First-principles data

Compound  Space group  Case  Method  Remark  Result
HfTe2 (hafnium ditelluride)  P-3m1  -  rev-vdW-DF2  -  frequency of the lowest Γ-point optical mode (negative values denote imaginary frequencies) 91.26 cm-1
ordered W0.5Mo0.5SeTe  P-6m2  under biaxial strain of +1.2% in the (0001) plane  LDA  -  volume per atom 21.8 Å³ per atom
CuPt-ordered InP0.5As0.5  R3m  -  GGA-PBE  doubtful: it includes the strain energy of another functional's geometry  energy per atom referenced to the P3m1 structure -7.32 meV per atom
Rh4SnAs  R-3m  -  PET-OMat-S (machine-learned potential)  -  volume per atom 17.2 Å³ per atom
ordered Sn0.1Si0.4Ge0.5  Cm  -  GFN1-xTB (tight binding)  -  volume per atom 23.9 Å³ per atom
zhangpeishanite (BaFCl)  -  under 0.5 GPa  r²SCAN  -  electron effective mass 0.55 m₀
In4Ga3P2As5  R3m  under biaxial strain of +2.4% in the (0001) plane  GGA-PBE  -  volume per atom 27.2 Å³ per atom
Sm4Fe3B6  R-3m  -  GGA-PBE  -  lattice constant a 5.366 angstrom; c lattice constant 22.38 angstrom
BaSrZrSnO6  F-43m  -  GGA-PBE  -  volume per atom 14.8 Å³ per atom
KLi2CrO3  Pnma  -  PBE+U  -  largest atomic spin magnetic moment 3.030 μ_B
MoSnS3Se  Pm  -  r²SCAN  -  density of electronic states g(E) within roughly 0.2 eV on either side of the Fermi level 0.311 states/eV per atom
RuWO5  I4mm  -  GGA-PBE  -  density of electronic states g(E) within roughly 0.2 eV on either side of the Fermi level 0.557 states/eV per atom; near-E_F spin polarization -14.49 %; largest atomic spin magnetic moment 0.659 μ_B